[binary-encounter-Bethe (BEB) theory on Hartree-Fock orbitals with an ωB97M-V threshold] gaseous CI4, name: tetraiodomethane (remark: this method missed its lab check): maximum total EI cross section = 22.7 Å²
[binary-encounter-Bethe (BEB) theory on G0W0 levels//ωB97X-D3(BJ)] gaseous TeEt2, name: diethyltellurium (remark: this method missed its lab check): maximum total EI cross section = 18.3 Å²
[binary-encounter-Bethe (BEB) theory on G0W0 levels//ωB97X-D3(BJ)] gaseous SiCl2(NEtMe), name: dichloro(ethylmethylamido)silicon (remark: this method missed its lab check): maximum total EI cross section = 21.1 Å²
[binary-encounter-Bethe (BEB) theory on G0W0 levels//ωB97X-D3(BJ)] gaseous SbO2, name: antimony dioxide (remark: this method missed its lab check): maximum total EI cross section = 7.35 Å²
[binary-encounter-Bethe (BEB) theory on G0W0 levels//ωB97X-D3(BJ)] gaseous CF2ClBr, name: bromochlorodifluoromethane (remark: this method missed its lab check): maximum total EI cross section = 10.7 Å²
[binary-encounter-Bethe (BEB) theory on G0W0 levels//ωB97X-D3(BJ)] gaseous Ta(OH)2, name: dihydroxotantalum (remark: not checked against measurements; a ground state's spin is unsure): maximum total EI cross section = 10.5 Å², electron energy E_max at peak ionization cross section = 68 eV
[binary-encounter-Bethe (BEB) theory on G0W0 levels//ωB97X-D3(BJ)] gaseous TaO2F, name: fluorodioxotantalum (remark: not checked against measurements): maximum total EI cross section = 8.96 Å², electron energy E_max at peak ionization cross section = 94 eV
[binary-encounter-Bethe (BEB) theory on G0W0 levels//ωB97X-D3(BJ)] gaseous GeCl(NH2)2, name: diamidochlorogermanium (remark: this method missed its lab check): maximum total EI cross section = 12.7 Å²
[binary-encounter-Bethe (BEB) theory on G0W0 levels//ωB97X-D3(BJ)] gaseous GeHCl2, name: dichlorogermyl radical (remark: this method missed its lab check): maximum total EI cross section = 10.8 Å²
[binary-encounter-Bethe (BEB) theory on G0W0 levels//ωB97X-D3(BJ)] gaseous [GaH3]2, name: gallium trihydride dimer (remark: this method missed its lab check): maximum total EI cross section = 8.67 Å²
[binary-encounter-Bethe (BEB) theory on G0W0 levels//ωB97X-D3(BJ)] gaseous CH2NH2, name: aminomethyl radical (remark: this method missed its lab check): maximum total EI cross section = 5.91 Å²
[binary-encounter-Bethe (BEB) theory on G0W0 levels//ωB97X-D3(BJ)] gaseous Ge(SiH3), name: (silyl)germanium (remark: this method missed its lab check): maximum total EI cross section = 9.64 Å²
[binary-encounter-Bethe (BEB) theory on G0W0 levels//ωB97X-D3(BJ)] gaseous MoO2Cl, name: chlorodioxomolybdenum (remark: not checked against measurements): maximum total EI cross section = 10.6 Å², electron energy E_max at peak ionization cross section = 84 eV
[binary-encounter-Bethe (BEB) theory on G0W0 levels//ωB97X-D3(BJ)] gaseous WO2Cl2, name: dichlorodioxotungsten (remark: not checked against measurements): maximum total EI cross section = 13.3 Å², electron energy E_max at peak ionization cross section = 82 eV
[binary-encounter-Bethe (BEB) theory on G0W0 levels//ωB97X-D3(BJ)] gaseous Si(SiH3)Cl3, name: trichloro(silyl)silane (remark: this method missed its lab check): maximum total EI cross section = 17.4 Å²
[binary-encounter-Bethe (BEB) theory on Hartree-Fock orbitals with an ωB97M-V threshold] gaseous SiH3(NEtMe), name: (ethylmethylamino)silane (remark: this method missed its lab check): maximum total EI cross section = 14.4 Å²